PtTa in Pm$\bar{3}$m was studied in HSE06 (remark: doubtful: it includes the strain energy of another functional's geometry), where its heat of formation equals -0.35 eV/atom. Within PBEsol, delta-Al$_{3}$Pd$_{2}$ is found to have a single-crystal elastic constant C33 of 272.6 GPa, a single-crystal elastic constant C44 of 65.72 GPa, a ν$_{VRH}$ of 0.291, a polycrystalline longitudinal sound velocity of 6.113 km/s, a shear sound speed (polycrystalline) of 3.317 km/s and a θ$_{D}$ from elastic constants of 439.2 K. In$_{2}$Hf$_{3}$ in R$\bar{3}$m was studied in r²SCAN-L (remark: doubtful: it includes the strain energy of another functional's geometry), where its heat of formation equals -0.08 eV/atom. Ta3Ni in Cmmm (at 8 GPa) was studied in HSE06, where its mean density of states in a window of roughly ±0.2 eV centred on E$_{F}$ equals 0.758 states/eV per atom and its mean magnitude of the group velocity on the Fermi surface equals 4.346 10⁵ m/s.